Relaxed structures from a DFT study of the aqueous cleavage of the Si-Si bond of Si(SiH3)2F-SiH3 (a cluster model of silicon) by HF2⁻ with NH4⁺; 3 further explicit waters, its parts already together

They can include metastable forms and fragments. Learned potentials proposed many of the starting structures.

The reactants' complex (3 F, 20 H, 1 N, 3 O and 4 Si atoms, singlet), relaxed in B3LYP-D4 in a continuum of water:
31
pbc="F F F"
F -3.908 -1.385 0.578
Si -2.319 -0.856 0.39
Si -1.756 -1.579 -1.769
Si -2.479 1.471 0.638
Si -1.163 -1.943 2.116
F 1.878 3.197 -0.159
F -0.042 -0.113 0.13
N 1.37 1.336 1.895
O 2.684 -0.072 -2.654
O 0.856 1.627 -1.623
O 2.043 -1.64 -0.507
H -0.633 -2.552 -1.729
H -2.912 -2.255 -2.424
H -1.353 -0.439 -2.632
H -3.882 1.891 0.916
H -1.636 1.945 1.768
H -2.035 2.172 -0.595
H -0.49 -0.962 3.008
H -2.085 -2.757 2.959
H -0.128 -2.86 1.571
H 1.669 2.146 1.319
H 1.433 2.513 -0.841
H 0.804 1.66 2.686
H 0.798 0.7 1.282
H 2.193 0.838 2.25
H 2.549 -0.714 -1.911
H 3.604 0.222 -2.576
H 1.562 1.093 -2.08
H 0.423 0.975 -1.009
H 1.233 -1.139 -0.242
H 1.722 -2.52 -0.755

The products' complex (3 F, 20 H, 1 N, 3 O and 4 Si atoms, singlet), relaxed in B3LYP-D4 in a continuum of water:
31
pbc="F F F"
F 0.654 0.514 -1.304
Si 2.158 0.599 -0.194
Si 0.663 1.077 1.56
Si 2.694 -1.509 -1.089
Si 0.907 -3.036 2.163
F 3.569 0.73 0.78
F 2.62 1.902 -1.105
N -1.584 -1.104 -1.036
O -3.452 0.506 0.251
O -0.725 2.687 -2.13
O -2.512 3.041 -0.093
H -0.484 0.129 1.563
H 0.096 2.445 1.381
H 1.292 1.029 2.908
H 1.549 -2.449 -0.932
H 2.956 -1.387 -2.552
H 3.887 -2.15 -0.47
H 1.616 -4.262 1.723
H -0.317 -2.849 1.349
H 0.536 -3.161 3.594
H 1.801 -1.865 1.992
H -1.359 -1.916 -0.45
H -1.928 -1.432 -1.944
H -0.724 -0.536 -1.173
H -2.322 -0.519 -0.564
H -0.164 1.927 -1.859
H -4.339 0.481 -0.139
H -0.108 3.427 -2.242
H -1.841 2.958 -0.817
H -1.996 3.282 0.693
H -3.144 1.443 0.137

An intermediate (3 F, 20 H, 1 N, 3 O and 4 Si atoms, singlet), relaxed in B3LYP-D4 in a continuum of water:
31
pbc="F F F"
F -2.638 -3.363 -0.419
Si -1.358 -2.25 -0.233
Si -2.49 -0.214 -0.462
Si -0.588 -2.784 1.914
Si 0.046 -2.852 -2.009
F 0.303 -0.802 0.02
F 0.449 2.503 -2.226
N -0.482 3.207 0.295
O 3.046 1.84 0.664
O 1.784 0.713 -1.454
O 0.643 1.1 1.77
H -2.377 0.603 0.777
H -3.944 -0.401 -0.736
H -1.926 0.588 -1.58
H -0.682 -1.609 2.823
H -1.368 -3.891 2.54
H 0.836 -3.213 1.876
H -0.492 -3.998 -2.796
H 0.226 -1.713 -2.949
H 1.393 -3.246 -1.514
H 1.06 1.669 -1.893
H -1.505 3.237 0.355
H -0.194 3.01 -0.688
H -0.104 4.114 0.588
H -0.112 2.45 0.92
H 3.808 1.355 1.015
H 2.289 1.594 1.247
H 2.364 1.108 -0.748
H 1.19 0.08 -0.954
H 0.462 0.312 1.19
H 0.36 0.855 2.663
